Simulation summary

HSE06 hybrid DFT predicts that SrCa2O3 [P-3m1, trigonal] has a min[E_CB2(k) − E_CB1(k)] for k near the CBM (HSE06, up to 5 eV) of 2.11 eV.

HSE06 hybrid DFT predicts that GaSiO3 [P-31m, trigonal] has a min[E_CB2(k) − E_CB1(k)] for k near the CBM (HSE06, up to 5 eV) of 1.92 eV.

HSE06 hybrid DFT gives Mg3Ga2Se6 [R3] a min[E_CB2(k) − E_CB1(k)] for k near the CBM (HSE06, up to 5 eV) of 1.47 eV.

HSE06 hybrid DFT predicts that SrGeS3 [P21/c] has a min[E_CB2(k) − E_CB1(k)] for k near the CBM (HSE06, up to 5 eV) of 0.06 eV.

HSE06 hybrid DFT predicts that Zn4Se3S [R3m, rhombohedral] has a min[E_CB2(k) − E_CB1(k)] for k near the CBM (HSE06, up to 5 eV) of 1.09 eV.

HSE06 hybrid DFT predicts that InAl2P3 [Imm2, orthorhombic] has a min[E_CB2(k) − E_CB1(k)] for k near the CBM (HSE06, up to 5 eV) of 0.66 eV.

HSE06 hybrid DFT gives Ge3Te2Se [P3m1, trigonal] a min[E_CB2(k) − E_CB1(k)] for k near the CBM (HSE06, up to 5 eV) of 0.26 eV.

HSE06 hybrid DFT gives SrGeSe2 [Pmc21] a min[E_CB2(k) − E_CB1(k)] for k near the CBM (HSE06, up to 5 eV) of 0.42 eV.

HSE06 hybrid DFT predicts that Ga4SiO8 [C2/m, monoclinic] has a min[E_CB2(k) − E_CB1(k)] for k near the CBM (HSE06, up to 5 eV) of 2.46 eV.

HSE06 hybrid DFT gives BaB2S4 [Cc, monoclinic] a min[E_CB2(k) − E_CB1(k)] for k near the CBM (HSE06, up to 5 eV) of 0.56 eV.

HSE06 hybrid DFT gives Ba3Ga4O9 [P-1, triclinic] a min[E_CB2(k) − E_CB1(k)] for k near the CBM (HSE06, up to 5 eV) of 1.64 eV.

HSE06 hybrid DFT gives CuAu-I ordered InGaAs2 [P-4m2, tetragonal] a min[E_CB2(k) − E_CB1(k)] for k near the CBM (HSE06, up to 5 eV) of 1.31 eV.